Calculated properties

## Sr3P2 (space group P-3m1), (10-10) surface, 13.2 Å film
mBEEF results
remark: doubtful: it includes the strain energy of another functional's geometry
γ_surf: 1.1 J m⁻²

## (110) ordered Hf0.5Zr2.5Ru2 surface (space group #123), 6.9 Å film
MACE-MPA-0 (machine-learned potential) results
γ_surf: 1.8 J m⁻²

## La-Ni-Ga compound La3Ni4Ga2 (space group #12), (010) surface plane, 8.4 Å film
DFT-PBEsol results
γ_surf: 1.3 J m⁻²

## Mo-Ir-Co compound MoIr2Co (space group #139), (100) surface plane, 5.7 Å film
DFT-PBEsol results
γ_surf: 3.5 J m⁻²